Q: What does PBEsol give for PtNi3Ge4 (Pm, no. 6)?
A: The formation energy is -0.40 eV per atom.

Task: estimate the optB88-vdW result for NbWSSe3 (P3m1, no. 156).
Answer: formation energy -0.79 eV per atom

Q: What does PBE give for LiCuH2 (I-42d)?
A: The formation energy is -0.19 eV per atom.

Q: What does PBEsol give for rutile TiO2 (P42/mnm) (remark: doubtful: it includes the strain energy of another functional's geometry)?
A: The formation energy is -3.13 eV per atom.
In experiments on it, the formation enthalpy is -3.153 eV/atom (rutile, 298 K).